First-principles data

[DD-r²SCAN] 4H-carborundum, Pd_Si defect, on the hexagonal site of Si, net spin 1 μB at charge +1 and 2 μB at charge 0: charge-state transition level (+/0) referenced to the VBM = 1.06 eV, charge-state transition level (+/0) under the CBM = 2.44 eV
[ωB97M-V//ωB97X-D3(BJ)] gas-phase InFBr₂ fragmenting into InFBr and atomic bromine (remark: not checked against measurements): ΔE_diss(0 K) = 3.08 eV